First-principles data

SnPtS₄ [C2/m, #12] was studied in PBE+D3(BJ), where its minimum first-shell coordination distance d_min of S equals 2.393 angstrom and its distance from sulfur to the furthest atom in its first coordination sphere equals 2.573 angstrom.
SnCdSSe [Pm] was studied in rev-vdW-DF2, where its minimum first-shell coordination distance d_min of S equals 2.720 angstrom and its distance from sulfur to the furthest atom in its first coordination sphere equals 3.168 angstrom.
Within DFT (r2SCAN), Zn5S3Se2 [Cm] is found to have a minimum first-shell coordination distance d_min of S of 2.330 angstrom and a distance from sulfur to the furthest atom in its first coordination sphere of 2.351 angstrom.
Within PBE+D3(BJ), ordered SnSe₁.₂₅S₀.₇₅ [Cm, #8] is found to have a minimum first-shell coordination distance d_min of S of 2.605 angstrom and a distance from sulfur to the furthest atom in its first coordination sphere of 2.621 angstrom.